Computed values

With RPBE, we obtain for an isolated Co adatom on Cu(111) whose top layer contains Mg at a fraction of 1/4 (remark: not checked against measurements; the added element's arrangement is assumed) a hopping diffusion barrier in the easiest direction of 0.619 eV and a barrier for exchange with a surface atom of 0.611 eV.